DFT results

Within r2SCAN+rVV10, a shorted parallel-plate capacitor made of (0001)-oriented WZ Ga0.67Sc0.33N and (111)-oriented, carbon-terminated TaC electrodes (8 cation planes thick, ordered alloy with zigzag chains of the rarer cation, rock-salt TaC strained to fit the film, abrupt single-domain model, planes counted from the interface that the polarization points away from) (remark: not checked against measurements) is found to have a cation–anion polar displacement along the film normal in cation plane 1 of 0.47 Å, a cation–anion polar displacement along the film normal in cation plane 2 of 0.59 Å, a cation–anion polar displacement along the film normal in cation plane 3 of 0.59 Å, a cation–anion polar displacement along the film normal in cation plane 4 of 0.59 Å, a cation–anion polar displacement along the film normal in cation plane 5 of 0.59 Å and a cation–anion polar displacement along the film normal in cation plane 6 of 0.59 Å.